Calculated properties

Task: estimate the r2SCAN meta-GGA result for CaY2In9 in #123.
Answer: reflectivity (450 nm) 72 %, reflectivity (550 nm) 76 %, reflectivity (633 nm) 76 % and reflectivity (650 nm) 76 %

Q: What does r2SCAN+rVV10 give for Cs2AgCmBr6 in Fm-3m?
A: The formation energy is -1.77 eV/atom.

Task: estimate the r2SCAN meta-GGA result for ZnPtF6 in #148.
Answer: 3d orbital population per Zn atom (occupied states) 9.9, mean energy of the filled zinc 3d states measured from the valence band edge -3.80 eV, 5d orbital population per Pt atom (occupied states) 7.4, mean energy of the filled platinum 5d states measured from the valence band edge -3.15 eV, 2p orbital population per F atom (occupied states) 5.6 and mean energy of the filled fluorine 2p states measured from the valence band edge -3.65 eV

Task: estimate the r2SCAN meta-GGA result for Rh5AuGa4 in #123.
Answer: ρλ along the worst axis 28.8 ×10⁻¹⁶ Ω m²